Calculated properties

1. Zr Σ7(21-30) GB + Au + Pd: DFT (PBE) E_GB -0.047 J/m^2, segregation energy E_seg -0.849 eV per solute, segregation energy of the most weakly bound segregant -0.879 eV, grain boundary expansion 0.770 angstrom
2. Σ11(113) boundary in palladium decorated with two atoms of zirconium: VASP (PBEsol) E_GB 0.341 J/m^2, embrittling potency -0.225 eV per solute, grain boundary expansion 1.10 angstrom
3. Mo Σ5(210) GB + C: VASP (PBEsol) E_GB -0.147 J/m^2, segregation energy of the most weakly bound segregant -2.85 eV, grain boundary expansion 0.389 angstrom